Co(acac)3 adsorbed on Si-terminated CoSi2(111) precovered with 6.1 H per nm², 1.49 nm² cell, acac: acetylacetonate | rev-vdW-DF2 | net Bader charge on the adsorbate: -1.14 e | work function change on adsorption: -1.25 eV | highest harmonic wavenumber of the adsorbate: 3117 cm-1
aqueous conversion of [Hf(C6H5O)(OH)3(H2O)2] (distorted octahedral, singlet, ligand bound by 1 phenolic O) to [Hf(C6H5O)(OH)3(H2O)3] (pentagonal bipyramidal, singlet, ligand bound by 1 phenolic O), balanced by liquid water; ligand, in any protonation state: phenolate | LC-ωPBE-D3(BJ)/SMD//B3LYP-D4 with no outer waters (remark: not checked against measurements) | standard Gibbs energy change at 25 °C: 30.2 kJ/mol